1. the gas-phase ligand exchange Nb(CH3)3Cl2 + BH3 → NbH(CH3)2Cl2 + BH2CH3: ωB97M-V//ωB97X-D3(BJ) Eckart tunneling factor at the highest transition state (100 °C) 1, Eckart tunneling factor at the highest transition state (200 °C) 1, Eckart tunneling factor at the highest transition state (300 °C) 1, Eckart tunneling factor at the highest transition state (400 °C) 1
2. BN (space group F-43m), Mg on B's site next to S on N's site, charge 0, atom: Mg with 6 N at 1.79 to 2.44 Å, 1 S at 2.16 Å and 3 B at 2.16 Å, part of the defect: HSE06 ΔSCF on r2SCAN geometries (remark: such values missed their lab check, which had only other elements; the frozen core may make Mg's shifts 10 to 20% too large) core-level Mg 2p binding-energy shift (relative to Mg on B's site at charge -1) 1.27 eV
3. abstraction reaction OH + Cu(Me-amd) → H2O + Cu(CH3NC(CH2)NCH3) (gas phase), Me-amd: N,N'-dimethylacetamidinate: r2SCAN-D4//ωB97X-D3(BJ) (remark: the same calculation in ωB97M-V missed its lab check on transition metals' reaction enthalpies) reaction enthalpy at 298 K -100.3 kJ/mol
4. outward migration of fluorine at the Si/Ti-terminated (0001) surface of Ti5Si3, 2.1 F atoms/nm², from its most stable site up to 2.15 Å deep to that on the surface: rev-vdW-DF2 + harmonic transition-state theory (remark: not checked against measurements; not fully relaxed) log10 of the rate constant in s⁻¹ (200 °C) 6.8, log10 of the rate constant in s⁻¹ (300 °C) 7.8, log10 of the rate constant in s⁻¹ (400 °C) 8.5
5. Si(111):OH (1 ML OH on the top Si atoms) after substitution of 5.2 OH nm⁻² by Cl, removal of one surface atom as SiCl4(g), 1.15 nm² cell: rev-vdW-DF2//r2SCAN+rVV10 (remark: not checked against measurements; an upper bound) removal energy (at the easiest site found, with any ligands taken from the surface) 6.10 eV
6. clean AlN(10-10) surface, C atom (in C9H17HfN2; bonded to H, 2 C and Hf; one of 5 alike) of reacted HfCp(NMe2)3 (split into C9H17HfN2 (on Al and N) and C2H6N (on Al)), coverage 0.59 per nm²: r2SCAN on r2SCAN+rVV10 geometries (remark: other products may be lower) Bader charge of C (ground state) -0.25 e, Bader charge of C (with the core hole, counting its charge) -1.29 e, adsorbate's gain of Bader electrons with the core hole (which overstates the charge transfer) 0.23, range of the initial-state C 1s shifts over the like atoms (highest less lowest) 0.20 eV
7. otherwise clean GaSb(110), reaction C2H5* + H* → C2H6(g) (recombinative desorption) at two top atoms that face each other across a trough (Ga-C2H5 and Sb-H), 1.58 nm² cell: ωB97M-V//r2SCAN+rVV10 (remark: not checked against measurements) reaction energy (to the separated products) -0.68 eV, reaction energy (to the adsorbed products, before desorption) -0.99 eV, desorption energy of the gaseous product 0.31 eV
8. a-InGaZnO (In:Ga:Zn = 3:2:1), In atom (bonded to 6 O; 3.91 Å from the defect) at an O vacancy holding one H (charge -1; as H on metal; the missing O was bonded to 2 In and 1 Ga; nearest metals Ga at 1.9 Å, In at 2.3 Å, In at 2.3 Å, In at 3.3 Å and In at 3.5 Å): LAK on r2SCAN geometries (remark: such values missed their lab check, which had only other elements; a learned potential made the glass; it may ionize in a larger cell; metals trap two of the electrons, and in HSE06 such forms are almost never as stable as charge +1; the sign means little, as η is near 1) quadrupole coupling C_Q of ¹¹⁵In -82 MHz
9. reconstruction of the clean β-phase Si3N4 (0001) face, decorated with 2.7 hydrogen adatoms per nm², 1.50 nm² cell: r2SCAN+rVV10 (remark: from a provisional projection) mean ICOHP of the intact back bonds to N before the modification (surface Si bonded to 1 H of the added atoms) -9.23 eV, mean ICOHP of the intact back bonds to N after the modification (surface Si bonded to 1 H of the added atoms) -7.47 eV
10. two-HF pathway for Si–O cleavage in the Si(OSiH3)(OH)2-OH model of SiO2 in aqueous solution, 3 further explicit waters, etchant at 1 mol/L, its parts already together, associative path: ωB97M-V/SMD//B3LYP-D4 (remark: this method missed its lab check; the change with temperature is unreliable) Gibbs energy barrier at 80 °C (largest rise from the reactants or any minimum reached first) 68.8 kJ/mol, log10 of the Eyring rate per bond in s⁻¹ (80 °C, 1 mol/L of preassociated etchant) 2.7
11. Si3N4 on the polar planes of GaN, N atom (bonded to 1 N at 1.61 Å and 2 Si at 1.69 to 1.78 Å; 0.0 Å from the defect's centre; 3.6 Å into the amorphous Si3N4 from the interface at the Ga face (0001) of GaN) at an N dangling bond (backed by two Si) (charge +1; 3.6 Å into the amorphous Si3N4 from the interface at the Ga face (0001) of GaN) in a stack: HSE06 ΔSCF (remark: atoms' shifts narrowly missed their lab check; one small model of the interface; includes this model's interface dipole) core-level N 1s binding-energy shift (relative to the mean line inside the GaN without the defect) 1.58 eV
12. molybdenum disilicide (MoSi2) (space group I4/mmm, #139), free-standing wire, 2.04 nm across and running along [100],, 78 atoms per repeat, as Mo26Si52: r²SCAN share of the bulk's bonds lost in the ideal cut (bonds of up to 3.13 Å) 13 %, share of undercoordinated atoms in the ideal cut 37 %
13. interstitial oxygen near the interface between amorphous HfO2 and the underlying amorphous In3GaZn2O8, 1.4 Å into the amorphous HfO2 from interface 2, bonded to 2 Hf + 1 O at charge 0, bonded to 2 Hf + 1 Zn at charge -2: HISS (remark: one site in one model; a metastable level in HSE06; the defect moves or rebonds away from this site; not converged with the cell's size; the same calculation in HSE06 missed its lab check) transition level above valence band of amorphous In3GaZn2O8 (-1/-2) 1.44 eV
14. ordered Hf0.5Zr0.5O2 (space group Pc, #7), N interstitial, net spin 0 μB at charge +5 and 1 μB at charge +4, in a metastable form at charge +5: HSE06 (remark: a lower electronic state was found; one charge is never the lowest (negative U); an unsure charge correction; other motions may carry the capture; the carrier changes its orbital on the way; a lower structure may be missing; such barriers missed their lab check, and real ones can be far lower) Marcus capture barrier (electron capture at charge +5) 2.25 eV
15. monoclinic HfO2 (space group P21/c), Ca on Hf's site next to Nb on Hf's site, charge -2, spin 1/2, about C1 symmetry, nucleus: Nb with 7 O at 1.95 to 2.27 Å, part of the defect and with the most spin: HSE06 (remark: transition-metal guests' couplings missed their lab check; much of the isotropic part may be the PAW potential's error; the PAW potential put a test molecule's isotropic part far off; the orbital term is left out, and may be large) isotropic ⁹³Nb hyperfine coupling a -260 MHz
16. β-gallia (space group C2/m, #12), complex formed by a Fe atom occupying a Ga lattice site and the Li interstitial, in its lowest form at each charge: HSE06 (remark: the pair may not be bound; the supercell may bias an open shell's anisotropy; not checked against measurements) transition level above the valence band top at a hydrostatic volume change of -1.5% (+2/+1) 0.359 eV, transition level above the valence band top at a hydrostatic volume change of +1.5% (+2/+1) 0.288 eV, transition level above the valence band top at -2% biaxial strain in the (001) plane (+2/+1) 0.425 eV, transition level above the valence band top at +2% biaxial strain in the (001) plane (+2/+1) 0.143 eV, transition level above the valence band top at -1% strain under uniaxial stress along [100] (+2/+1) 0.365 eV, transition level above the valence band top at +1% strain under uniaxial stress along [100] (+2/+1) 0.284 eV